Computed values

compound  space group  case  theory  average outward breathing displacement of the defect's nearest neighbours [angstrom]  max. displacement of host atoms [angstrom]
Ga$_{6}$As$_{5}$Sb  P3m1  neutral vacant As site (site 1 of 5), 36-atom cell  DFT-PBEsol  -0.574  2.028